1. wurtzite GaN with As on 2.08% of the anion sites, stress-free, Ga48N47As cell: HSE06 (remark: the same calculation in r2SCAN+rVV10 missed its lab check) ε$_{∞}$,⊥ 5.22, high-frequency dielectric constant parallel to the c axis 5.38
2. Ta(NtBu)(NEt2)3 adsorbed on bare TiN(100), coverage 0.56 per nm², intact: vdW-DF2 (remark: the same calculation in r2SCAN+rVV10 missed its lab check) adsorption energy, defined as E(adsorbate/surface) − E(surface) − E(free adsorbate) -0.39 eV
3. one additional H atom incorporated in an amorphous TiSi matrix, mean over cells, at the most stable site: r2SCAN (remark: a learned potential made the glass) distance from H to the nearest host atom 1.85 Å, coordination number of H 4
4. glassy InGaZnO$_{4}$, O atom (bonded to 2 In and 1 Ga; 3.01 Å from the defect) at an O vacancy holding two H (charge 0; as two H on metals; the missing O was bonded to 3 In and 1 Zn; nearest metals In at 1.8 Å, Zn at 2.0 Å, In at 2.2 Å, In at 2.6 Å and Ga at 3.5 Å): r2SCAN (remark: not checked against measurements; a learned potential made the glass; includes a lasting rearrangement of the glass; with the core hole its sign may differ) initial-state ΔBE(O 1s) vs. the O mean in the defect-free film -0.31 eV, initial-state contribution to the O 1s binding energy shift, referenced to the same atom with no defect present 0.08 eV
5. GaN (P63mc) with O on 2.08% of the N sites (9.2×10²⁰ cm⁻³), periodic array of neutral dopants, at the undoped r2SCAN lattice, no spin-orbit coupling: r2SCAN (remark: not checked against measurements) no. of mobile electrons per dopant atom 1
6. Cl adsorbed at 11.9 nm⁻² on Ru(0001) bearing a 0.25 ML (2×2) adlayer of hcp-site O, removal of one surface atom as RuOCl4(g), 1.01 nm² cell: RPBE//r2SCAN+rVV10 (remark: not checked against measurements; a rebuilt layer, which a real surface needn't reach; an upper bound; r2SCAN+rVV10's magnetism here may be an artefact) E$_{rem}$, lowest value among the sites found, any ligands sourced from the surface 0.69 eV
7. MnO$_{2}$Cl⁺ + O + 2e⁻ channel in electron ionization of gaseous MnO$_{3}$Cl: B2GP-PLYP-D3(BJ)//ωB97X-D3(BJ) (remark: not checked against measurements; the double hybrid and the other functionals disagree) minimum energy thermochemically required for the reaction at 0 K 18.87 eV
8. amorphous In-Ga-Zn-O (In:Ga:Zn = 1:3:6), Ga atom (neighbours O at 1.80, 1.83, 1.88 and 1.90 Å; nearest metal Zn at 3.11 Å; 4.53 Å from the defect) at an O vacancy (charge +1; the missing O was bonded to 1 Ga and 3 Zn; nearest metals Zn at 1.7 Å, Zn at 2.0 Å, Zn at 2.6 Å, Ga at 2.7 Å and Ga at 3.4 Å): LAK on r2SCAN geometries (remark: a learned potential made the glass; this form is never the stable one in HSE06) s-like net spin within the atom's PAW radius 0.002 electrons, on-site p spin magnetisation within the PAW radius 0.003 electrons, d component of the site-projected spin magnetisation (PAW sphere) 0.001 electrons
9. InMe3 adsorbed on bare Al(111), coverage 0.91 per nm², reacted: split into InC2H6 (on Al) and CH3 (on Al), 1 In-C bond opened: rev-vdW-DF2 (remark: the same calculation in r2SCAN+rVV10 missed its lab check; other products may be lower) reactive adsorption energy from the gas (negative if exothermic) -1.17 eV
10. O at an interstitial site in amorphous In-Ga oxide (In:Ga = 1:5 at. ratio), at a site where it rests at charge 0 as a peroxide ion, with O bonded to Ga at 2.00 Å, Ga at 2.02 Å, and O bonded to Ga at 1.86 Å, In at 2.52 Å: HSE06 (relaxed in HSE06) (remark: a learned potential made the glass; not checked against measurements, and a related check on crystals missed; one site in one model) (0/-1) charge transition level below the CBM 0.74 eV, (-1/-2) charge transition level below the CBM 1.76 eV, (0/-2) charge transition level above the VBM 2.01 eV, (0/-1) charge transition level above the VBM 2.52 eV, (-1/-2) charge transition level above the VBM 1.50 eV
11. an N vacancy near the interface of Al2O3 on GaN(0001), 4.1 Å into the GaN from interface 1, the Ga face, (0001), of GaN against Al2O3, total charge +2, reaction: H in the N vacancy → the vacancy + H on a nearby anion: HSE06 (remark: one path at one site in one model; the products have a lower arrangement; not checked against measurements) energy of the transition state relative to the final state 1.03 eV, reaction energy, ΔE 1.29 eV
12. one V atom on defect-free freestanding single-layer InSe, at its deepest site: r2SCAN+rVV10 out-of-plane distance from the centre plane of the sheet 0.00 Å, q$_{Bader}$(V) 0.57 e, Hirshfeld moment on V 3.22 Bohr magnetons, total magnetisation 5 Bohr magnetons, nearest-neighbour V–Se distance 2.62 Å, nearest-neighbour V–In distance 2.85 Å
13. N at the Σ13 (510)[001] symmetric tilt grain boundary in bcc Mo, one solute atom per 0.76 nm²: RPBE (remark: only its sign in r2SCAN was checked against measurements) solute-induced change in the work of separation per solute atom in the Rice-Wang model, lowest-energy site on either fracture surface (negative = embrittling) -0.98 eV
14. Si(100)-(2×1), with one NH2 and one H on each dimer, and every NH2 on the same side of the row, intact adsorbed AlMe2Cl, coverage 0.85 per nm²: r2SCAN on r2SCAN+rVV10 geometries E$_{vac}$(with adsorbate) − E$_{vac}$(without adsorbate) 0.66 eV
15. dissociation of adsorbed CO$_{2}$ into adsorbed CO and an adsorbed O atom on Al-terminated γ-TiAl(110): rev-vdW-DF2 C-O bond length in the transition state (breaking bond) 1.67 Å, TS imaginary mode frequency with a frozen slab (absolute value) 218 cm^-1, net Bader charge of the adsorbate at the transition state -2.59 e, ZPE difference between transition state and initial state -0.06 eV
16. intermediate in the aqueous cleavage of the Si-C bond of Si(CH2SiH3)(OH)2-CH2SiH3 (a cluster model of SiC or SiCO) by water (helped by H2PO4⁻), 3 further explicit waters, etchant at 1 mol/L, dissociative path; at this point: with the bond broken and nothing in its place: B3LYP-D4/C-PCM Si(central)–C(leaving) bond length 3.769 Å
17. CH$_{3}$N(C)CH$_{2}$CH$_{2}$N(C)CH$_{2}$/CoAl(110) with mixed Al/Co termination: RPBE//rev-vdW-DF2 (remark: the same calculation in rev-vdW-DF2 missed its lab check) energy of formation from CH$_{4}$(g), NH$_{3}$(g) and H$_{2}$(g) 8.89 eV
18. CH$_{2}$C(O)CHC(C)O* dissociation into CC(O)CHCO* and CH$_{2}$* on Co(0001): RPBE//rev-vdW-DF2 (remark: not checked against measurements) Δ$_{r}$E for separately adsorbed species 0.57 eV
19. the gas-phase dissociative electron attachment e⁻ + Si(CH2SiMe3)F3 → Si(CH2SiMe3)F2 + F⁻: B2GP-PLYP-D3(BJ)//ωB97X-D3(BJ) (remark: not checked against measurements) minimum energy thermochemically required for the reaction at 0 K 3.62 eV
20. oxygen vacancy near the a-SiO$_{2}$/a-InGaZnO$_{4}$ interface (model 2), 2.1 Å into the amorphous InGaZnO4 from interface 2, at a site bonded to 1 Ga + 2 In + 1 Zn: TASK (remark: one site in one model; shallow levels aren't counted; a lower structure may be missing) most stable charge state over the full E$_{F}$ range of the a-InGaZnO$_{4}$ bandgap 2 e
21. freestanding HfO$_{2}$ membrane with (100) faces and 7 cation layers, derived from the antipolar orthorhombic Pbca polymorph, indexed on a 10.0 × 5.2 × 5.0 Å cell, bare: PBEsol on r2SCAN+rVV10 geometries (remark: not checked against measurements) surface energy per unit area (mean of both faces) 2.04 J m⁻², total energy relative to the bulk m-phase (P21/c) 520.7 meV per cation, polymorph energy of the bulk from which the slab was cut, measured from the monoclinic (P21/c) bulk 42.3 meV per cation, magnitude of the vacuum-level step across the film 0.17 eV
22. loss of one F atom from adsorbed SiF$_{4}$ to the Ni/Si-terminated NiSi(111) surface, leaving SiF$_{3}$* and F*: harmonic transition-state theory on r2SCAN+rVV10//rev-vdW-DF2 (remark: the same calculation in rev-vdW-DF2 missed its lab check on barriers) log10(k$_{f}$/s⁻¹) at 200 °C 3.4, log10(k$_{f}$/s⁻¹) at 300 °C 4.9, log10(k$_{f}$/s⁻¹) at 400 °C 5.9, log10 of the backward rate constant in site⁻¹ s⁻¹ at 300 °C and unit coverages -5.1, log₁₀ of the surface reaction probability per collision from the gas phase at 300 °C -7.9
23. one Re atom on free-standing monolayer 1H-MoS2 with two neighbouring S vacancies in the upper face: rev-vdW-DF2 on r2SCAN+rVV10 geometries (remark: the same calculation in r2SCAN+rVV10 missed its lab check) energy relative to an adatom on the pristine sheet at the transition state for passing through -0.07 eV
24. single K atom on suspended single-layer 1H-NbS$_{2}$ with one V_S in the top face, where it lands from above: rev-vdW-DF2 (remark: the same calculation in r2SCAN+rVV10 missed its lab check) height relative to the layer mid-plane (negative below) 2.91 Å